First-principles data

Sr4Cu2O7 [C2/m] was studied in r2SCAN+U, where its bulk modulus equals 108 GPa.
Within r2SCAN meta-GGA, La4Pd3Zn [Pmm2] is found to have a bulk modulus of 61 GPa.
Within r2SCAN, against HSE06's band edges, Cu at an interstitial site (Cu_i) in wurtzite beryllia is found to have a defect's donor level, below the conduction-band bottom of 2.47 eV, a defect's acceptor level, above the valence-band top of 7.73 eV and a defect's deepest level, from the nearer band edge of 3.00 eV.
Within HSE06 hybrid DFT, Mg8Hg3RuS12 [P1] is found to have a calculated band gap of 1.94 eV.
Within r2SCAN+rVV10, a (001)-oriented KZnAs surface [P4/nmm] is found to have a surface energy of 0.21 J/m².
Within the study of a defect (r2SCAN+rVV10, against HSE06's band edges, with one trapped carrier's self-interaction removed), Na substituting for Sn (NaSn) in K2SnSe2 [P2_1/c] is found to have a defect's formation energy in mid-gap, under the growth that favours it of 0.58 eV and a defect's formation energy in mid-gap on its cheapest site, under the growth that favours it of 0.58 eV.
Within RPBE, a (111)-oriented L12 TiIr3 surface [Pm-3m] is found to have an adsorption energy of O by RPBE of -0.34 eV, an adsorption energy of N by RPBE of -1.08 eV and an adsorption energy of N less that of O by RPBE of -0.738 eV.
TbRh3Sn2 [P-3m1] was studied in DFT (PBEsol), where its shear modulus equals 35 GPa and its Young's modulus equals 97 GPa.
Within r2SCAN meta-GGA, Zr4SiC2 [P6_3/mmc] is found to have a formation energy of -0.77 eV per atom.
Within r2SCAN+rVV10, a (10-1)-oriented Ag3SeF2 surface [P2_1/c] is found to have a surface energy of 0.56 J/m².
Within HSE06 with spin-orbit coupling where it matters, at 300 K, defect chalcopyrite zinc gallium selenide is found to have a density-of-states mass of the holes in HSE06 of 1.03 mₑ.
Within r2SCAN+rVV10, As2Te2S [C2/m] is found to have a shear modulus of 20 GPa and a Young's modulus of 48 GPa.
LiBiBr4 [P2/c] was studied in G0W0 from r2SCAN (with r2SCAN's spin-orbit coupling added), where its calculated least direct gap by G0W0 with spin-orbit coupling equals 3.56 eV and its calculated excess of the least direct gap over the band gap by G0W0 with spin-orbit coupling equals 0.18 eV.
Within r2SCAN+rVV10, Cd2P2O7 [P-1] is found to have a net magnetic moment of 0.00 μB per atom.
ordered ScSe0.8S0.2 [I4/m] was studied in r2SCAN+rVV10, where its share of the equilibrium shape on {001} equals 34 %.
Within r2SCAN+rVV10, the (20-1) surface of Ba2Rh2In [C2/c] is found to have a surface energy of 0.83 J/m².